With r2SCAN on HSE06 geometries, we obtain for a Se dopant on an O site (Se_O) in monoclinic hafnium oxide (charge +1, spin 1/2, on the O site with 3 Hf at a mean 2.08 Å, about C1 symmetry, nucleus: O with 3 Hf at 2.05 to 2.25 Å, 2.44 Å from the atom with the most spin) (remark: this charge is never the stable one; in a test radical the isotropic part was over 25% off the all-electron value) an isotropic hyperfine parameter a for ¹⁷O of -52.4 MHz and an A_dip(¹⁷O) (A∥ = A_iso + 2A_dip) of -34.6 MHz. Calculations on a Zn atom (bonded to 4 O; 3.19 Å from the defect) at interstitial H (charge -1; as a hydroxyl; nearest metals Zn at 2.5 Å, Zn at 2.5 Å, Zn at 2.8 Å, Zn at 2.9 Å and Ga at 3.0 Å) in amorphous Ga-Zn-O with Ga:Zn = 1:5 with DFT-r2SCAN (remark: such values missed their lab check; a learned potential made the glass; metals trap two of the electrons, and in HSE06 such forms are almost never as stable as charge +1; includes a lasting rearrangement of the glass) yield a ⁶⁷Zn NMR quadrupolar coupling parameter C_Q of 5.7 MHz and an asymmetry parameter of the nuclear quadrupole interaction of 0.48. With CCSD(T)//ωB97X-D3(BJ), we obtain for the gas-phase protolysis NiCl2 + CH3SH → Ni(CH3S)Cl + HCl (remark: the same calculation in ωB97M-V missed its lab check on transition metals' reaction enthalpies; a large T1 diagnostic) an enthalpy change from reactants to products at 298 K of 36.2 kJ/mol. With r2SCAN+rVV10//rev-vdW-DF2, we obtain for the reaction MoH2Cp2* → MoH2(cyclo[CCHCHCHCH])(Cp)* + H* on Mo(321) precovered with 6.6 CO per nm² (in-plane cell area 1.67 nm²) (remark: the same calculation in rev-vdW-DF2 missed its lab check on clean surfaces' barriers; the barrier may be too low, as DFT didn't follow the whole path; DFT didn't follow the whole path) a transition-state level on the energy profile, with the gas-phase reactant as zero of -3.25 eV. With DFT-r2SCAN, we obtain for tetragonal (P42/nmc) HfO2 with Tm on 6.25% of the cation sites and compensating vacancies on 1.56% of the O sites (stress-free, one quasi-random Hf30Tm2O63 cell) (remark: not checked against measurements; the tetragonal cell is distorted, and is tetragonal only on average) an average high-frequency dielectric constant ε∞ of 4.66. Calculations on an ordered monolayer of the phosphonic acid C6H7O3P (R-PO(OH)2 → RPO3H* + ½ H2, R = phenyl) on clean Pt(111) (Γ = 5 molecules nm⁻², 2/cell) with rev-vdW-DF2 (remark: includes a rearrangement of the surface) yield an average number of bonds formed with the substrate of 2 per molecule and an average O(molecule)–Pt(surface) bond distance of 2.20 Å. With DFT-r2SCAN, we obtain for an In atom (bonded to 5 O at 2.06 to 2.28 Å) in amorphous In-Zn-O with In:Zn = 2:1 (quenched sample no. 5, free of defects) (remark: such values missed their lab check, which had only other elements; a learned potential made the glass) a ¹¹⁵In quadrupolar coupling constant C_Q of -212 MHz and an asymmetry parameter of the nuclear quadrupole interaction of 0.63. Calculations on an O atom (bonded to 3 In; 3.11 Å from the defect) at an O vacancy holding two H (charge 0; as two H on metals; the missing O was bonded to 3 In and 1 Zn; nearest metals Zn at 1.9 Å, In at 2.1 Å, In at 2.2 Å, In at 2.8 Å and In at 3.0 Å) in amorphous In-Zn-O with In:Zn = 1:1 with LAK on r2SCAN geometries (remark: such values missed their lab check; a learned potential made the glass) yield a ¹⁷O NMR quadrupolar coupling parameter C_Q of 5.16 MHz. With BEEF-vdW on rescaled rev-vdW-DF2 geometries, we obtain for a single Zr_Si defect 1.9 Å beneath the Si-terminated TaSi₂(101̄2) surface (off-site relaxation of Zr) (remark: the same calculation in rev-vdW-DF2 missed its lab check on pure metals; a host atom moved far off its site) a substitutional energy of Zr at the Si site (μ_Zr and μ_Si from the pure solids) of 1.95 eV and a segregation energy relative to the equivalent site 4.2 Å below the surface (negative if this site is favored) of 0.13 eV. Calculations on Zr substituting for one Co atom at a depth of 3.8 Å in Co/Si-terminated CoSi₂(110) (off-site relaxation of Zr) with r2SCAN+rVV10 on rescaled rev-vdW-DF2 geometries (remark: the same calculation in rev-vdW-DF2 missed its lab check on pure metals) yield an incorporation energy of Zr in place of Co with respect to crystalline Zr and ferromagnetic crystalline Co of 2.05 eV. Calculations on the ligand transfer F* + Ga(CH3)3 → CH3* + GaF(CH3)2, which hands CH3 to a top Li atom (originally bonded to 5 F) on LiF (100) surface (surface area of 1.18 nm² per cell) with rev-vdW-DF2//r2SCAN+rVV10 (remark: r2SCAN+rVV10 missed its lab check on barriers; no saddle was found; the ligand ends on another atom) yield an intrinsic barrier from the adsorbed state of 2.77 eV. Calculations on the Sn-H pair (Sn_In–Hᵢ) in CuAu-type In₀.₅Ga₀.₅As (In and Ga in alternate (001) planes (the real alloy is mostly random), charge 0, Cs symmetry, local vibrational mode: the 2nd highest of 3, a bend or wag of H across its bond to Sn) with DFT-r2SCAN yield a fraction of the mode's kinetic energy localized on the defect's H atom of 0.99 and a tilt of the defect H atom's oscillation direction away from the c-axis of 31 °. Calculations on the O-Si pair (O_As–Si_Ga) in cubic gallium arsenide (charge -1, spin 1/2, about Cs symmetry, nucleus: O with 1 Si at 1.60 Å and 1 Ga at 1.95 Å, part of the defect, 2.95 Å from the atom with the most spin) with DFT-HSE06 (remark: this charge is never the stable one; rough, as it's sensitive to the k-mesh) yield an isotropic hyperfine parameter a for ¹⁷O of -2.99 MHz and an A_dip(¹⁷O) (A∥ = A_iso + 2A_dip) of -2.33 MHz. With RPBE//r2SCAN+rVV10, we obtain for the removal of one surface atom as AuI3(g) on initially bare Au(100), after adsorbing 11.9 I per nm² (1.34 nm² cell) (remark: not checked against measurements; a lower structure may exist; a rebuilt layer, which a real surface needn't reach; an upper bound) a lowest removal energy found among the sites, with any ligands supplied by the surface of 0.58 eV. Calculations on the reaction SiHCl* → SiCl* + H* (decomposition of an adsorbed fragment; the group's H moves to a surface Ge atom that is bonded to its site) bridging neighbouring atoms of two dimers in one row (Ge and Ge) on otherwise clean Si(001)-(2×1) with a Ge top layer (A = 2.36 nm² per surface cell) with rev-vdW-DF2//r2SCAN+rVV10 (remark: not checked against measurements; the reference surface relaxed to a lower form) yield a reaction energy, E(products) − E(reactants) of 0.13 eV and a reaction energy to the product at the most stable site found of -0.20 eV. With r2SCAN-D4/SMD//B3LYP-D4 with no outer waters, we obtain for the aqueous conversion of [Cd(C2H7O7P2)(H2O)4]⁺ (octahedral, singlet, ligand bound by 1 alcohol OH and 1 phosphoryl O, protonated at coordinated alcohol O and phosphoryl O ×3) to [Cd(C2H7O7P2)(H2O)5]⁺ (octahedral, singlet, ligand bound by 1 phosphoryl O, protonated at alcohol O and phosphoryl O ×3) (balanced by liquid water; ligand, in any protonation state: 1-hydroxyethane-1,1-diphosphonate) (remark: not checked against measurements) a change in standard Gibbs free energy at 25 °C of 2.6 kJ/mol.